Simulation summary

compound & space group & system & functional & remark & result & measured \\
\hline
CaSr$_{5}$SSe$_{3}$Te$_{2}$ & Cm & - & hybrid DFT (HSE06) & - & volume 31.8 Å³/atom & - \\
AuYSrSe$_{3}$ & - & (010)-oriented film, ~8 Å thick, indexed on the ordered crystal's axes & rev-vdW-DF2 & - & VBM depth below vacuum 5.69 eV & - \\
(100) CoFe$_{7}$ surface & I4/mmm & 5.9 Å thick film & MEAM (force field) & - & surface energy σ 2.35 J/m² & - \\
LiInSi2O6 & C2/c & (001) surface, 7.6 Å film & DFT (r2SCAN) & - & electron affinity χ 4.11 eV & - \\
KCuTe & - & (11-20) film, about 11 Å thick (on the ordered crystal's own axes) & hybrid DFT (HSE06) & - & VBM depth below vacuum 4.44 eV & - \\
ε-molybdenum(VI) oxide & - & Y incorporated on the Mo sublattice, 1-in-8 replacement & DFT (LDA) & doubtful & calculated largest energy gap near the Fermi level 1.181 eV & undoped MoO3 (Pnma): band gap = 2.9 eV (crystalline) \\
(110) CdCu$_{2}$SiS$_{2}$Se$_{2}$ surface & Fmm2 & 13.9 Å thick film & HISS & - & calculated energy gap 1.88 eV & - \\
(001) BiPdCuSe$_{3}$ surface & P2$_{1}$2$_{1}$2$_{1}$ & 6.7 Å thick film & hybrid DFT (HSE06) & - & calculated energy gap 1.49 eV & - \\
Al$_{6}$Cu$_{2}$NiPt & P3m1 & Si incorporated on the Al sublattice (site 6 of 6), 1-in-24 replacement & hybrid DFT (HSE06) & - & density of states within about 0.4 eV of the Fermi energy 0.155 states/eV per atom & - \\
CsNbCl6 & R-3m & Sn substituting for Nb, 1 in 4 & DFT (PBEsol) & - & M$_{tot}$ per cell 0.999 μB; largest on-site spin moment 0.099 μB & - \\
Cr$_{2}$W$_{8}$Nb$_{3}$TiTa$_{2}$ & Pm & - & HISS+SOC & - & calculated energy gap 0.00 eV & - \\
Zr3NbC4 & Cmmm & - & hybrid DFT (HSE06) & - & density of states within about 0.4 eV of the Fermi energy 0.181 states/eV per atom & - \\
MgRb$_{2}$Cl$_{2}$Br$_{2}$ & I4/mmm & - & optPBE-vdW & - & ΔE$_{f}$ -2.11 eV atom⁻¹ & - \\
Mo$_{6}$NbTi & Amm2 & neutral Mo vacancy defect (site 4 of 4), 32-atom supercell, elemental reference states & PET-OMat-S (machine-learned potential) & - & ΔE$_{f}$ 2.98 eV & - \\
ZnHg$_{2}$STe$_{2}$ & I-4m2 & Se incorporated on the S sublattice, 1-in-5 replacement & MS-B86bl & doubtful: it includes the strain energy of another functional's geometry & ΔE$_{sub}$ -0.28 eV & - \\
B2 RuV & - & Bi incorporated on the Ru sublattice, 1-in-16 replacement & SOGGA & - & ΔE$_{sub}$ 2.85 eV & - \\
(101) ordered NbW$_{0.2}$Mo$_{0.8}$ surface & P4/mmm & 9.4 Å thick film & hybrid DFT (HSE06) & - & calculated energy gap 0.00 eV & - \\
Zn$_{6}$Rh$_{3}$TaHf$_{2}$ & Cmm2 & - & DFT (PBEsol) & - & compression modulus 143 GPa & - \\
YNi2In & P63/mmc & - & DFT (PBEsol) & - & compression modulus 107 GPa & - \\
(010) VNi$_{2}$P$_{3}$ surface & Pmc2$_{1}$ & 8.6 Å thick film & DFT (PBEsol) & - & density of states within about 0.2 eV of the Fermi energy 0.689 states/eV per atom; near-E$_{F}$ spin polarization -12.46 %; largest on-site spin moment 0.733 μB & - \\
Hf5Fe4Al & P4/mmm & - & PET-OMat-S (machine-learned potential) & - & volume 16.1 Å³/atom & - \\
bismuth niobate & Cmc2$_{1}$ & - & DFT (PBEsol) & - & ΔE$_{f}$ -2.16 eV atom⁻¹ & - \\
ytterbium arsenide & Fm-3m & La incorporated on the Yb sublattice, 1-in-16 replacement & DFT (r2SCAN) & doubtful & cell length a 5.807 Å; ⟨d⟩ from the doped site to its 6 NNs 2.984 Å & - \\
RuCr$_{2}$ & Fd-3m & - & DFT (r2SCAN) & - & density of states within about 0.4 eV of the Fermi energy 0.791 states/eV per atom & - \\